Simulation summary

r2SCAN run on CoNi2Si6(100) (space group Immm), 3.8 Å film finished: nearest-neighbor distance averaged over all atoms = 2.279 Å, film thickness measured between the outermost atomic centers = 2.060 Å, shortest interatomic distance d_min = 2.271 Å
PBEsol run on A-La2O3(0001), 6.0 Å film finished: nearest-neighbor distance averaged over all atoms = 2.406 Å, film thickness measured between the outermost atomic centers = 4.154 Å, shortest interatomic distance d_min = 2.333 Å
PBEsol run on ordered Cd0.75Hg0.25Te(010) (space group Cm), 4.6 Å film finished: nearest-neighbor distance averaged over all atoms = 2.739 Å, film thickness measured between the outermost atomic centers = 2.838 Å, shortest interatomic distance d_min = 2.736 Å
PBE run on ordered Hf0.5Ti0.5Si(110) (space group P21/m), 6.0 Å film finished: nearest-neighbor distance averaged over all atoms = 2.500 Å, film thickness measured between the outermost atomic centers = 4.799 Å, shortest interatomic distance d_min = 2.385 Å
PBE run on zinc-blende InP(110) (space group F-43m), 6.3 Å film finished: nearest-neighbor distance averaged over all atoms = 2.555 Å, film thickness measured between the outermost atomic centers = 4.658 Å, shortest interatomic distance d_min = 2.537 Å
LDA run on TaTiSi2, (100) film, about 10 Å thick (on the ordered crystal's own axes), with Zr for the outermost Ti finished: nearest-neighbor distance averaged over all atoms = 2.553 Å, distance between the outermost atomic planes = 9.154 Å, substituent–host nearest-neighbor distance in the film = 2.634 Å
PBEsol run on TiW (space group Cmmm), (010) surface, 11.3 Å film finished: nearest-neighbor distance averaged over all atoms = 2.677 Å, film thickness measured between the outermost atomic centers = 9.084 Å, shortest interatomic distance d_min = 2.620 Å
PBEsol run on half-Heusler ScNiSb(110), 19.2 Å film finished: nearest-neighbor distance averaged over all atoms = 2.566 Å, film thickness measured between the outermost atomic centers = 17.29 Å, shortest interatomic distance d_min = 2.408 Å
PBEsol run on HfWO4(101) (space group P4/mmm), 5.7 Å film finished: nearest-neighbor distance averaged over all atoms = 2.077 Å, film thickness measured between the outermost atomic centers = 4.334 Å, shortest interatomic distance d_min = 2.008 Å
PBEsol run on Pd3PtTe4, (10-10) film, about 7 Å thick, with S for the outermost Te finished: nearest-neighbor distance averaged over all atoms = 2.604 Å, distance between the outermost atomic planes = 4.855 Å, substituent–host nearest-neighbor distance in the film = 2.517 Å
PBE run on Cd2SiO4(010) (space group Pbam), 4.9 Å film finished: nearest-neighbor distance averaged over all atoms = 1.921 Å, film thickness measured between the outermost atomic centers = 3.072 Å, shortest interatomic distance d_min = 1.772 Å
PBEsol run on PbSbAsO6(11-20) (space group P312), 5.1 Å film finished: nearest-neighbor distance averaged over all atoms = 1.870 Å, film thickness measured between the outermost atomic centers = 4.145 Å, shortest interatomic distance d_min = 1.675 Å